First-principles data

| Formula | Symmetry | Case | Method | Result |
|---|---|---|---|---|
| CaMgTl2 | Fm-3m | wavelength: 555, thickness: 10 | PBEsol, from the optical spectrum | Drude plasma frequency 5.14 eV |
| ScMgB2N | R3m | - | DFT (r2SCAN) | mass per unit volume 3.36 g/cm^3; energy relative to competing phases 122 meV per atom; cohesive energy 5.48 eV/atom; density of states at the Fermi level 0.15 per eV per atom |
| PdRuHf4 | P4/mmm | - | DFT (PBE) | average volume per atom 19.1 Å³ per atom |
| ZnCd3Te4 | I-42m | - | r²SCAN+rVV10 | mass per unit volume 5.77 g/cm^3; energy relative to competing phases 4 meV per atom; cohesive energy 2.48 eV/atom |
| AlCa2SiI | R3m | - | r²SCAN+rVV10, for the best-conducting or the mean polarisation | photon energy for an interband contribution of 1 to the imaginary permittivity (light polarized along the best-conducting direction or polarization-averaged) 0.68 eV |
| ZnGeTe2 | P3m1 | - | DFT (r2SCAN) | average volume per atom 28.6 Å³ per atom |
| LuNa3F6 | P21/m | - | DFT (r2SCAN) | average volume per atom 12.4 Å³ per atom |
| KSbCl2F2 | C2/c | - | the Bethe-Salpeter equation (on r²SCAN's bands) | lowest singlet exciton binding energy from the Bethe–Salpeter equation 1.366 eV; energy offset ΔE of the lowest optically bright exciton from the lowest singlet state 0.000 meV; total oscillator strength of the lowest bright exciton 3.67 per nm³; oscillator strength of the first bright exciton along its strongest polarization direction 11.0 per nm³; E(S1) − E(T1) 923.3 meV |